Calculated properties

When LiNbPtZn [F-43m] is calculated with DFT (r2SCAN), the volume is 14.5 Å³/atom.

We ran r2SCAN+D3(BJ) on AuCu$_2$SiS$_4$ [#121] and found that its volume is 18.2 Å³/atom.

When HfPtZn [#189] is calculated with hybrid DFT (HSE06), the volume is 17.2 Å³/atom.

We ran DFT (PBEsol) on Ag2HgPbS2TeSe [P1] and found that its volume is 27.5 Å³/atom.

When LaIrCo$_2$ [#12] is calculated with SevenNet-0 (machine-learned potential), the volume is 18.3 Å³/atom.

We ran DFT (r2SCAN) on Mg$_2$Zn$_2$SnGeO$_8$ [#12] and found that its volume is 10.9 Å³/atom.

We ran PET-OMAD-S (machine-learned potential) on CaMg$_2$Zn$_3$ [#123] and found that its volume is 19.2 Å³/atom.

We ran HSE12 on PdInO2 [R-3m] and found that its volume is 13.8 Å³/atom.

We ran r2SCAN+rVV10 on WSTe [#156] and found that its volume is 21.5 Å³/atom.

When Zr2TaSe4Te2 [P3m1] is calculated with r2SCAN+D3(BJ), the volume is 26.0 Å³/atom.

We ran HISS on Ti$_2$MoAlN$_2$ [#44] (at 16 GPa) and found that its volume is 10.9 Å³/atom.

We ran r2SCAN+D3(BJ) on TaTe$_2$H [#160] and found that its volume is 20.5 Å³/atom.